According to r2SCAN, BaCuP2 (Cmcm) has a unscreened plasma energy of free electrons of 4.84 eV, a least unscreened plasma energy over polarisations of 0.94 eV, a lowest plasmon of 13.10 eV, a sunlight absorbed by an opaque piece of 48 %, a daylight through a 10 nm film of 51 % and a width of hyperbolic range of 1.27 eV. According to r2SCAN, Mg4Pt7Ge6 (Im-3m) has a unscreened plasma energy of free electrons of 2.97 eV, a lowest plasmon of 18.38 eV, a sunlight absorbed by an opaque piece of 44 %, a daylight through a 10 nm film of 20 % and a mean interband ε2 from 800 to 2500 nm of 33. According to r2SCAN, Nb14RuIr (Cmmm) has a unscreened plasma energy of free electrons of 6.06 eV, a least unscreened plasma energy over polarisations of 5.23 eV, a lowest plasmon of 11.27 eV, a plasmonic quality −ε1/ε2 at 633 nm of 0.35, a sunlight absorbed by an opaque piece of 31 % and a daylight through a 10 nm film of 16 %. At the r2SCAN level, Hf2ZrInC (P4/mmm) shows a unscreened plasma energy of free electrons of 3.38 eV, a least unscreened plasma energy over polarisations of 3.24 eV, a lowest plasmon of 9.24 eV, a sunlight absorbed by an opaque piece of 52 %, a daylight through a 10 nm film of 24 % and a width of hyperbolic range of 0.00 eV. According to r2SCAN, Zr3Cu4Si6 (I4/mmm) has a unscreened plasma energy of free electrons of 3.55 eV, a least unscreened plasma energy over polarisations of 2.30 eV, a lowest plasmon of 18.54 eV, a sunlight absorbed by an opaque piece of 43 %, a daylight through a 10 nm film of 22 % and a width of hyperbolic range of 0.00 eV. At the r2SCAN+U level, Ba2CuPtO6 (P-3m1) shows a unscreened plasma energy of free electrons of 1.54 eV, a least unscreened plasma energy over polarisations of 0.89 eV, an interband onset of 0.46 eV, a sunlight absorbed by an opaque piece of 80 %, a daylight through a 10 nm film of 63 % and a width of hyperbolic range of 0.07 eV. At the r2SCAN level, ScMoB4 (P6/mmm) shows a unscreened plasma energy of free electrons of 5.71 eV, a least unscreened plasma energy over polarisations of 4.89 eV, a lowest plasmon of 22.15 eV, a sunlight absorbed by an opaque piece of 40 %, a daylight through a 10 nm film of 20 % and a width of hyperbolic range of 0.00 eV. According to r2SCAN, Dy4RhIn (F-43m) has a unscreened plasma energy of free electrons of 1.30 eV, a lowest plasmon of 12.67 eV, a sunlight absorbed by an opaque piece of 43 %, a daylight through a 10 nm film of 24 % and a mean interband ε2 from 800 to 2500 nm of 43. According to r2SCAN, Rh4Sn3As (Pm) has a unscreened plasma energy of free electrons of 4.03 eV, a least unscreened plasma energy over polarisations of 2.38 eV, a lowest plasmon of 17.02 eV, a sunlight absorbed by an opaque piece of 47 %, a daylight through a 10 nm film of 26 % and a width of hyperbolic range of 0.00 eV. According to r2SCAN+rVV10, Sn2TeSe2 (Immm) has a unscreened plasma energy of free electrons of 3.77 eV, a least unscreened plasma energy over polarisations of 3.10 eV, a lowest plasmon of 15.94 eV, a sunlight absorbed by an opaque piece of 53 %, a daylight through a 10 nm film of 28 % and a width of hyperbolic range of 0.25 eV. At the r2SCAN level, Nb3CP (Cmcm) shows a unscreened plasma energy of free electrons of 4.49 eV, a least unscreened plasma energy over polarisations of 3.46 eV, a lowest plasmon of 21.09 eV, a sunlight absorbed by an opaque piece of 39 %, a daylight through a 10 nm film of 22 % and a width of hyperbolic range of 0.00 eV. At the r2SCAN+rVV10 level, BiInS2 (P2) shows a unscreened plasma energy of free electrons of 3.36 eV, a least unscreened plasma energy over polarisations of 0.66 eV, a lowest plasmon of 16.54 eV, a sunlight absorbed by an opaque piece of 53 %, a daylight through a 10 nm film of 53 % and a width of hyperbolic range of 0.71 eV. According to r2SCAN, La2ZnSi (Imm2) has a unscreened plasma energy of free electrons of 3.41 eV, a least unscreened plasma energy over polarisations of 3.19 eV, a lowest plasmon of 12.65 eV, a plasmonic quality −ε1/ε2 at 633 nm of 0.10, a sunlight absorbed by an opaque piece of 41 % and a daylight through a 10 nm film of 20 %. According to r2SCAN, Pd5Pt2Cu5 (C2/m) has a unscreened plasma energy of free electrons of 4.65 eV, a least unscreened plasma energy over polarisations of 3.84 eV, a plasmonic quality −ε1/ε2 at 633 nm of 0.57, a sunlight absorbed by an opaque piece of 31 %, a daylight through a 10 nm film of 24 % and a width of hyperbolic range of 0.00 eV. At the r2SCAN level, ZrVFe4 (F-43m) shows a unscreened plasma energy of free electrons of 3.48 eV, a lowest plasmon of 9.46 eV, a plasmonic quality −ε1/ε2 at 633 nm of 0.11, a sunlight absorbed by an opaque piece of 39 %, a daylight through a 10 nm film of 18 % and a mean interband ε2 from 800 to 2500 nm of 44. At the r2SCAN level, TbCoC2 (Amm2) shows a unscreened plasma energy of free electrons of 2.21 eV, a least unscreened plasma energy over polarisations of 2.05 eV, a lowest plasmon of 16.03 eV, a sunlight absorbed by an opaque piece of 56 %, a daylight through a 10 nm film of 39 % and a width of hyperbolic range of 0.00 eV. At the r2SCAN level, Pd3Pt4In (C2/m) shows a unscreened plasma energy of free electrons of 4.58 eV, a least unscreened plasma energy over polarisations of 4.12 eV, a lowest plasmon of 23.77 eV, a plasmonic quality −ε1/ε2 at 633 nm of 0.79, a sunlight absorbed by an opaque piece of 27 % and a daylight through a 10 nm film of 23 %. According to r2SCAN, La2Pd4ZnSn3 (P-4m2) has a unscreened plasma energy of free electrons of 3.95 eV, a least unscreened plasma energy over polarisations of 3.39 eV, a lowest plasmon of 11.45 eV, a plasmonic quality −ε1/ε2 at 633 nm of 0.25, a sunlight absorbed by an opaque piece of 41 % and a daylight through a 10 nm film of 37 %. According to r2SCAN, Ta4GeC2As (P-6m2) has a unscreened plasma energy of free electrons of 4.29 eV, a least unscreened plasma energy over polarisations of 4.15 eV, a lowest plasmon of 22.08 eV, a plasmonic quality −ε1/ε2 at 633 nm of 0.09, a sunlight absorbed by an opaque piece of 43 % and a daylight through a 10 nm film of 24 %. At the r2SCAN level, YNi3Ga4 (P4/mmm) shows a unscreened plasma energy of free electrons of 5.80 eV, a least unscreened plasma energy over polarisations of 4.58 eV, a lowest plasmon of 14.40 eV, a plasmonic quality −ε1/ε2 at 633 nm of 0.44, a sunlight absorbed by an opaque piece of 32 % and a daylight through a 10 nm film of 31 %. According to r2SCAN, YNi3P2 (C2/m) has a unscreened plasma energy of free electrons of 3.24 eV, a least unscreened plasma energy over polarisations of 2.81 eV, a lowest plasmon of 18.66 eV, a sunlight absorbed by an opaque piece of 46 %, a daylight through a 10 nm film of 34 % and a width of hyperbolic range of 0.00 eV. According to r2SCAN, Nb2InC MAX phase has a unscreened plasma energy of free electrons of 4.24 eV, a least unscreened plasma energy over polarisations of 3.18 eV, a lowest plasmon of 17.50 eV, a sunlight absorbed by an opaque piece of 48 %, a daylight through a 10 nm film of 24 % and a width of hyperbolic range of 0.00 eV. At the r2SCAN level, LaYPdAg (F-43m) shows a unscreened plasma energy of free electrons of 4.70 eV, a lowest plasmon of 5.24 eV, a sunlight absorbed by an opaque piece of 42 %, a daylight through a 10 nm film of 40 % and a mean interband ε2 from 800 to 2500 nm of 22. According to r2SCAN, W2AlB2 (P4/mbm) has a unscreened plasma energy of free electrons of 4.60 eV, a least unscreened plasma energy over polarisations of 3.82 eV, a sunlight absorbed by an opaque piece of 53 %, a daylight through a 10 nm film of 29 % and a mean interband ε2 from 800 to 2500 nm of 9.1. According to r2SCAN, ordered In0.25Ga0.75 (Fm-3m) has a unscreened plasma energy of free electrons of 10.82 eV, a lowest plasmon of 12.71 eV, a plasmonic quality −ε1/ε2 at 633 nm of 4.1, a sunlight absorbed by an opaque piece of 7 %, a daylight through a 10 nm film of 10 % and a mean interband ε2 from 800 to 2500 nm of 67. At the r2SCAN level, ZrRhGa5 (P4/mmm) shows a unscreened plasma energy of free electrons of 5.72 eV, a least unscreened plasma energy over polarisations of 4.20 eV, a lowest plasmon of 15.18 eV, a sunlight absorbed by an opaque piece of 41 %, a daylight through a 10 nm film of 23 % and a width of hyperbolic range of 0.00 eV. At the r2SCAN level, SrPdTl2 (Cmcm) shows a unscreened plasma energy of free electrons of 4.50 eV, a least unscreened plasma energy over polarisations of 4.02 eV, a lowest plasmon of 10.61 eV, a plasmonic quality −ε1/ε2 at 633 nm of 0.18, a sunlight absorbed by an opaque piece of 37 % and a daylight through a 10 nm film of 28 %. According to r2SCAN, Ca2Pt4AlSn3 (P-4m2) has a unscreened plasma energy of free electrons of 4.65 eV, a least unscreened plasma energy over polarisations of 2.69 eV, a lowest plasmon of 12.83 eV, a plasmonic quality −ε1/ε2 at 633 nm of 1.0, a sunlight absorbed by an opaque piece of 34 % and a daylight through a 10 nm film of 44 %. According to r2SCAN, HfRhGa (P-62m) has a unscreened plasma energy of free electrons of 2.63 eV, a least unscreened plasma energy over polarisations of 2.26 eV, a sunlight absorbed by an opaque piece of 50 %, a daylight through a 10 nm film of 20 % and a mean interband ε2 from 800 to 2500 nm of 26. According to r2SCAN, CaPtSi (P2_13) has a unscreened plasma energy of free electrons of 2.86 eV, a lowest plasmon of 13.36 eV, a sunlight absorbed by an opaque piece of 47 %, a daylight through a 10 nm film of 25 % and a mean interband ε2 from 800 to 2500 nm of 25. According to r2SCAN+rVV10, Y4InTe3 (Cmmm) has a unscreened plasma energy of free electrons of 3.41 eV, a least unscreened plasma energy over polarisations of 3.27 eV, a lowest plasmon of 15.15 eV, a sunlight absorbed by an opaque piece of 58 %, a daylight through a 10 nm film of 46 % and a width of hyperbolic range of 0.00 eV. According to r2SCAN+rVV10, La4As3Se (Pmmm) has a unscreened plasma energy of free electrons of 3.26 eV, a least unscreened plasma energy over polarisations of 3.21 eV, a lowest plasmon of 1.04 eV, a width of clear window above plasmon of 0.37 eV, a sunlight absorbed by an opaque piece of 67 % and a daylight through a 10 nm film of 49 %.